DFT results

Task: estimate the HSE06 (partly with r2SCAN force constants) + T-matrix and Boltzmann transport result for Sn on Zn's site in ZnInGaO4 (R3m) (ordered model, charge +2, no free-carrier scattering, 1e20 defects/cm³) (remark: the same calculation in r2SCAN missed its lab check on dopants that give free carriers; the defect's scattering is probably a little low; the real, disordered material conducts heat much less well).
Answer: mean phonon-defect scattering rate (0.5 THz) 0.011 ns⁻¹ and mean phonon-defect scattering rate (1 THz) 0.22 ns⁻¹

Q: What does HSE06 (partly with r2SCAN force constants) + T-matrix and Boltzmann transport give for Cr on Ga's site in beta-Ga2O3 (C2/m) (octahedral Ga site, charge +1, 2 unpaired electrons, no free-carrier scattering, 1e20 defects/cm³) (remark: the same calculation in r2SCAN missed its lab check on dopants that give free carriers; the defect's scattering is probably a little low; leaves out scattering by the defect's spin or reorientation; the change in the bonds probably reaches beyond the atoms calculated; the longest shear waves are probably too slow)?
A: The mean phonon-defect scattering rate (1 THz) is 1.2 ns⁻¹.